| compound | theory | result |
|---|---|---|
| Ti(N(CH<sub>3</sub>)<sub>2</sub>)3(SiHCl<sub>2</sub>) + HN(CH<sub>3</sub>)<sub>2</sub> product channel of the gas-phase Ti(N(CH<sub>3</sub>)<sub>2</sub>)4 + SiH<sub>2</sub>Cl<sub>2</sub> reaction | ωB97X-D3(BJ) | newly formed Ti–Si bond distance in product 1 2.56 Å; BO_Mayer(Ti–Si) of the new bond in product 1 0.83; q_Ti (Hirshfeld, product 1) 0.40 e; length of the newly formed H–N bond in the second product 1.01 Å; Mayer bond order of the new H-N bond in the second product 0.98 |
| gas-phase silylation reaction Ti(CH<sub>3</sub>)Cl<sub>3</sub> + Si<sub>2</sub>Cl<sub>6</sub> → Ti(SiCl<sub>3</sub>)Cl<sub>3</sub> + SiCl<sub>3</sub>CH<sub>3</sub> | ωB97X-D3(BJ) | newly formed Ti–Si bond distance in product 1 2.50 Å; BO_Mayer(Ti–Si) of the new bond in product 1 0.92; q_Ti (Hirshfeld, product 1) 0.35 e; length of the newly formed Si–C bond in the second product 1.84 Å; Mayer bond order of the new Si-C bond in the second product 1.18; Hirshfeld atomic charge of Si in the second reaction product 0.36 e |